| Formula | Space group | Case | Method | Result |
|---|---|---|---|---|
| tetragonal Ni₂Pd₂Be | I4/mmm | double counting: fixed, kelvin: 600 | PBEsol+DMFT at 600 K with a fixed double counting | magnetic-ion character at the poorer band edge in DMFT, set to 0 if gapless or if a wide band determines the gap 0.0 % |
| α-iron trifluoride | - | double counting: following, kelvin: 600 | PBEsol+DMFT at 600 K | magnetic-ion character at the poorer band edge in DMFT, set to 0 if gapless or if a wide band determines the gap 54 % |
| LiV₂O₄ spinel | - | j: 0.32, double counting: following, kelvin: 600 | PBEsol+DMFT at 600 K with J = 0.32 eV | magnetic-ion character at the poorer band edge in DMFT, set to 0 if gapless or if a wide band determines the gap 0.0 % |
| rutile chromium dioxide | - | double counting: following, kelvin: 600 | PBEsol+DMFT at 600 K | magnetic-ion character at the poorer band edge in DMFT, set to 0 if gapless or if a wide band determines the gap 0.0 % |
| Na3Mn2Sn2 | P6/mmm | double counting: fixed, kelvin: 600 | PBEsol+DMFT at 600 K with a fixed double counting | magnetic-ion character at the poorer band edge in DMFT, set to 0 if gapless or if a wide band determines the gap 0.0 % |
| cubic LiRu₂O₄ | Fd3̄m | double counting: following, kelvin: 600 | PBEsol+DMFT at 600 K | magnetic-ion character at the poorer band edge in DMFT, set to 0 if gapless or if a wide band determines the gap 0.0 % |
| tetragonal Rb₂FeF₄ | I4/mmm | double counting: following, kelvin: 600 | PBEsol+DMFT at 600 K | magnetic-ion character at the poorer band edge in DMFT, set to 0 if gapless or if a wide band determines the gap 0.0 % |
| hexagonal MnRhP | P6̄2m | - | PBEsol+DMFT at 600 K with a fixed double counting | magnetic-ion character at the poorer band edge in DMFT, set to 0 if gapless or if a wide band determines the gap 0.0 %; mean long-time local moment on manganese in dynamical mean-field theory 3.3 μB |